We ran r2SCAN+U on CuMgP2O7 (P-1) and found that its maximum local magnetic moment is 0.75 Bohr magnetons, its saturation magnetisation μ_0M_s is 0.00 T and its energy of the lowest non-ferromagnetic order relative to the ferromagnetic state is -6 meV per magnetic atom. We ran r2SCAN on the (102) surface of TmMnSi (Pnma) and found that its surface energy is 1.60 J/m2. We ran HSE06 on Ba4FeNbO8 (Cmmm) and found that its calculated Eg is 2.96 eV. When LiTlO2 (I41/amd) is calculated with r2SCAN, the density is 8.46 g cm⁻³, the formation energy with respect to competing phases is 41 meV/atom and the cohesive energy per atom is 3.57 eV per atom. We ran r2SCAN on CaCoN (P4_2/mmc) and found that its density is 4.20 g cm⁻³ and its formation energy with respect to competing phases is -15 meV/atom. When α-As2Te3 (C2/m) is calculated with HSE06, the calculated Eg is 0.76 eV. In experiments on it, the band gap is 1.0 eV (298 K). We ran r2SCAN+U on Mn2P5O15 (P2/c) (remark: the magnetic order is undecided) and found that its total magnetic moment per atom is 0.41 μB/atom. When a (213)-oriented surface of chalcopyrite CdSnP2 is calculated with r2SCAN (remark: may be polar), the surface energy is 0.83 J/m2. We ran r2SCAN on DyP (Fm-3m) and found that its density is 7.07 g cm⁻³, its formation energy with respect to competing phases is -272 meV/atom and its DOS(EF) is 0.08 per eV per atom. In the lab, it shows a density of 7.107 g/cm³ (X-ray). We ran r2SCAN on the (211) surface of NdCdIn2 (P4/mmm) and found that its vacuum work function is 3.52 eV. When MgNiAs2O6 (P1) is calculated with r2SCAN+U, the K0 is 95 GPa. We ran r2SCAN+rVV10 on CdBe4Te5 (I-4m2) and found that its total magnetic moment per atom is 0.00 μB/atom. We ran r2SCAN+rVV10 on zinc-blende ZnPo and found that its density is 7.33 g cm⁻³, its formation energy with respect to competing phases is -260 meV/atom and its cohesive energy per atom is 2.34 eV per atom. Experiment gives it a density of 7.2 g/cm³ (sphalerite). We ran AFQMC on cohesion (against r2SCAN) on fluorite-type PbF2 and found that its AFQMC correction to E_coh is 0.10 eV per atom. We ran r2SCAN on a (601)-oriented surface of Ag6Al5 (Cm) and found that its surface energy is 0.75 J/m2. When In2Sn3S7 (P2_1/m) is calculated with HSE06, the calculated direct band gap is 1.08 eV, the density is 4.84 g cm⁻³ and the formation energy with respect to competing phases is 49 meV/atom.